Computed values

- the reaction Sc(Me-amd)Cp2* → Sc(Me-amd)(Cp)* + (Cp)* on Al/Sc-terminated Al3Sc(111) precovered with 10.3 Sc per nm², 2.03 nm² cell, Me-amd: N,N'-dimethylacetamidinate: rev-vdW-DF2 (remark: this method missed its lab check on clean surfaces' barriers; the program warned about an electronic state; an adsorbate's ring lies on the surface, and has nearly left its metal; an adsorbed state may be short-lived; it may split as it lands; the path may rise further; only an estimate, as no saddle converged) reaction barrier measured from the adsorbed reactant 0.09 eV
- Sb on Si's site near the interface of nitrided SiO2 on the polar faces of 4H-SiC, depth 3.1 Å into 4H-SiC measured from interface 1, the (0001) Si face of 4H-SiC facing nitrided SiO₂: DFT (r2SCAN) (remark: one site in one model; one charge is only metastable; the same calculation in HSE06 missed its lab check) thermodynamic transition level ε(0/-1) relative to the 4H-SiC valence band maximum 2.62 eV
- gallium monophosphide, O_{P}-V_{Ga} complex, charge -2, atom: P with 3 Ga at 2.31 to 2.32 Å, 2.1 Å from the defect: HSE06 ΔSCF on r2SCAN geometries (remark: such values missed their lab check, which had only other elements; one k-point can split like atoms by about 0.3 eV) ΔEB(P 2p) relative to the perfect crystal -1.44 eV
- gallium mononitride, Re_{Ga} defect, charge +3, spin 1/2, about Cs symmetry, nucleus: Ga with 4 N at 1.92 to 2.08 Å, 3.28 Å from the atom with the most spin, mean of 2 alike: DD-PBE0 on HSE06 geometries (remark: the isotropic part lacks core polarization) A_iso(⁶⁹Ga) 41.7 MHz, b(⁶⁹Ga) (axial hf term, A∥ = a + 2b) 6.00 MHz
- α-cristobalite SiO₂(101) surface with 4.9 single silanol groups per nm², Sb atom (in C4H9O2Sb; bonded to 2 O, and to O of the surface) of the adsorbed product of the step O-Sb(OEt)2* + H → O-Sb(OEt)(OCHMe)* + H2 (earlier: Sb(OEt)3 binds at O-H and loses OEt as EtOH), adsorbed at a surface density of 0.61 × 10¹⁴ per cm²: HSE06 ΔSCF on r2SCAN+rVV10 geometries (remark: its lab check passed, but had no case like this; its calibration, in a metal, may not carry over; the product may have lower forms; less sure, as electrons probably drifted into a level that the hole pulls down) Sb 3d5/2 core ionization energy (relative to the vacuum level of the surface with no adsorbate, calibrated using one experimental peak) 536.25 eV
- atomic Zr on a single SnS₂ sheet (1T polytype, isolated adatom): transition-state theory on rev-vdW-DF2 (remark: the same calculation in r2SCAN+rVV10 missed its lab check on barriers; the prefactor is assumed, and may be tenfold off) site-to-site jump frequency per path along the easiest direction at 25 °C 0.0029 s⁻¹, site-to-site jump frequency per path along the easiest direction at 100 °C 4.4 s⁻¹, site-to-site jump frequency per path along the easiest direction at 250 °C 20000 s⁻¹, site-to-site jump frequency per path along the easiest direction at 400 °C 2.3e+06 s⁻¹
- reactant complex of the gas-phase oxidative addition Cu(hfac) + NH3 → CuH(hfac)(NH2), singlet; hfac: hexafluoroacetylacetonate: ωB97X-D3(BJ) entropy change from the isolated reactants at 298 K and 1 bar -130.3 J/(mol K), sum of Hirshfeld atomic charges Σq over the fragment from reactant 1 -0.22 e
- SiHCl₃(ads) → SiHCl₂(ads) + Cl(ads) on MoSi₂(112) (tetragonal, Si termination, F precoverage 14.5 nm⁻²), cell cross-section 1.24 nm^2: harmonic transition-state theory on RPBE//rev-vdW-DF2 (remark: the layer has a lower arrangement that the search missed; the surface itself rearranges; the layer rearranges into a higher form than its reference, and a lower one may exist; may include a further rebuilding of the surface) base-10 logarithm of the reaction probability per incident gas molecule at 300 °C, if not blocked by the layer -43.8
- surface reaction CCHCHCHCO_ads → CHCHCHC_ads + CO_ads over Pt(111): RPBE//rev-vdW-DF2 reaction barrier measured from the adsorbed reactant 0.33 eV
- amorphous Ga-Zn oxide (Ga:Zn = 5:1), O atom (bonded to 3 Ga at 1.81 to 2.16 Å), defect-free, quenched sample 4: DFT (r2SCAN) (remark: such values missed their lab check; a learned potential made the glass) ¹⁷O QCC (C_Q) 5.87 MHz, quadrupolar asymmetry 0.37
- near-interfacial V_O defect with one N atom added, a-HfO₂ on a-SiO₂, d_int = 1.2 Å (in a-HfO₂, from interface #1): DFT (r2SCAN) (remark: one site in one model; includes a wider rearrangement of the stack; the same calculation in HSE06 missed its lab check) +2/-1 trap level above the valence band edge of amorphous HfO₂ 1.35 eV
- amorphous In-Ga-Zn-O (In:Ga:Zn = 1:2:1), H atom (of a hydroxyl; nearest O at 0.985 and 1.80 Å; its O has Ga at 1.93 Å (which has 4 O), Zn at 1.98 Å (4 O), In at 2.43 Å (6 O)) at an O vacancy holding two H (charge +2; as one H on metal and a hydroxyl; the missing O was bonded to 2 Ga and 1 Zn; nearest metals Ga at 1.6 Å, Zn at 2.7 Å, Ga at 2.8 Å, Ga at 2.8 Å and Ga at 3.1 Å): HSE06 on r2SCAN geometries (remark: such values missed their lab check, which had only other elements; a learned potential made the glass) C_Q (e²qQ/h) of ²H 0.235 MHz, quadrupolar asymmetry 0.04